First-principles data

Calculations on electron transport in AuAlTe$_{2}$ (gold aluminum telluride) (Pccm) with HSE06 + SOC yield a thermoelectric power at 900 K and a carrier density of 1e+18 cm⁻³ of -505 μV K⁻¹, a thermoelectric power at 900 K and a carrier density of 1e+19 cm⁻³ of -310 μV K⁻¹ and a thermoelectric power at 900 K and a carrier density of 1e+20 cm⁻³ of -141 μV K⁻¹.

Calculations on hole-type charge carriers in hafnium(IV) sulfide (P6$_{3}$/mmc) with r2SCAN + SOC (remark: The undoped crystal's own electrons and holes change the coefficient by 10 μV/K or more up to 10¹⁸ per cm³ at 900 K, and the second set's often at heavier doping and lower temperature too. Those values hang on the gap, and on giving electrons and holes the same relaxation time. r2SCAN usually makes a gap too narrow. HSE06 gives these bands a gap of 1.82 eV) yield a thermoelectric power at 900 K and a carrier density of 1e+18 cm⁻³ of 727 μV K⁻¹, a thermoelectric power at 900 K and a carrier density of 1e+19 cm⁻³ of 540 μV K⁻¹, a thermoelectric power at 900 K and a carrier density of 1e+20 cm⁻³ of 342 μV K⁻¹ and a thermoelectric power at 900 K and a carrier density of 1e+21 cm⁻³ of 149 μV K⁻¹.

Calculations on holes in Ag2HgSiTe3Se (Cm) with r2SCAN + SOC (remark: The undoped crystal's own electrons and holes change the coefficient by 10 μV/K or more up to 10¹⁸ per cm³ at 600 K and up to 10¹⁹ at 900 K, and the second set's often at heavier doping and lower temperature too. Those values, of which some even have their sign reversed, hang on the gap, and on giving electrons and holes the same relaxation time. r2SCAN usually makes a gap too narrow. HSE06 gives these bands a gap of 0.83 eV) yield a thermoelectric power at 900 K and a carrier density of 1e+18 cm⁻³ of -111 μV K⁻¹, a thermoelectric power at 900 K and a carrier density of 1e+19 cm⁻³ of 271 μV K⁻¹, a thermoelectric power at 900 K and a carrier density of 1e+20 cm⁻³ of 241 μV K⁻¹ and a thermoelectric power at 900 K and a carrier density of 1e+21 cm⁻³ of 114 μV K⁻¹.

Calculations on hole-type charge carriers in SrCuSeF (P4/nmm) with r2SCAN + SOC yield a thermoelectric power at 900 K and a carrier density of 1e+18 cm⁻³ of 734 μV K⁻¹, a thermoelectric power at 900 K and a carrier density of 1e+19 cm⁻³ of 536 μV K⁻¹, a thermoelectric power at 900 K and a carrier density of 1e+20 cm⁻³ of 339 μV K⁻¹ and a thermoelectric power at 900 K and a carrier density of 1e+21 cm⁻³ of 147 μV K⁻¹.